PBEsol ΔSCF on r2SCAN+rVV10 geometries predicts that an F atom (bonded to Si of the surface) of reacted HF (split into F (on Si) and H (on Si)) on pristine (010) facet of Pnma NiSi (smallest lattice constant b) (adsorbate coverage of 0.89 per nm²) (remark: its lab check passed, but had no case like this; the thin slab distorts; the surface is metastable, as it has a lower form; other products may be lower) has a core-level F 1s binding energy (from the Fermi level, calibrated to one measured line) of 685.07 eV.
B2GP-PLYP-D3(BJ)//ωB97X-D3(BJ) predicts that gaseous RhS (name: rhodium monosulfide) (remark: not checked against measurements) has a vertical ionization energy of 8.54 eV, an adiabatic ionization energy of 8.55 eV, a vertical electron affinity of 1.43 eV, an adiabatic electron affinity of 1.42 eV and an anion vertical detachment energy of 1.45 eV.